{"formula": "amorphous 1:3:6 indium-gallium-zinc oxide", "case": "O atom (bonded to 1 In and 2 Zn; 3.24 Å from the defect) at an O vacancy holding one H (charge +1; as H on metal; the missing O was bonded to 1 Ga and 2 Zn; nearest metals Ga at 1.8 Å, Zn at 1.9 Å, Zn at 2.3 Å, Zn at 2.6 Å and Ga at 3.3 Å)", "xc": "LAK on r²SCAN geometries", "remark": "such values missed their lab check; a learned potential made the glass", "¹⁷O C_Q [MHz]": 3.86}
{"formula": "amorphous 4:1:1 indium-gallium-zinc oxide", "case": "O atom (neighbours Ga at 1.87 Å (which has 5 O), In at 2.08 Å (6 O), In at 2.14 Å (5 O); 2.56 Å from the defect) at an O vacancy (charge 0; the missing O was bonded to 3 In and 1 Zn; nearest metals In at 1.7 Å, In at 2.1 Å, Zn at 2.3 Å, In at 2.4 Å and Zn at 3.3 Å)", "xc": "DFT-r2SCAN", "remark": "such values missed their lab check; a learned potential made the glass; it may ionize in a larger cell", "¹⁷O C_Q [MHz]": 4.74, "EFG asymmetry parameter η": 0.77}
{"formula": "amorphous In-Ga-Zn oxide (In:Ga:Zn = 4:2:3)", "case": "O atom (bonded to 1 In, 2 Ga and 1 Zn at 2.00 to 2.13 Å), defect-free, quenched sample 4", "xc": "LAK on r²SCAN geometries", "remark": "such values missed their lab check; a learned potential made the glass", "¹⁷O C_Q [MHz]": 1.00}
{"formula": "amorphous Ga₂O₃ (a-Ga₂O₃)", "case": "O atom (bonded to 4 Ga at 1.84 to 2.15 Å), pristine, quenched model 1", "xc": "LAK on r²SCAN geometries", "remark": "such values missed their lab check; a learned potential made the glass; the sign means little, as η is near 1", "¹⁷O C_Q [MHz]": 2.51}